DFT results

## ZrW2Si2 (space group P4/mbm)
BEEF-vdW results
E_f: -0.2 eV atom⁻¹

## SrNbNO2 (space group P4mm)
DFT (LDA) results
mean clamped-ion dielectric constant: 5.532
static refractive index n(0) averaged over directions: 2.352
birefringence Δn (ne − no): 0.044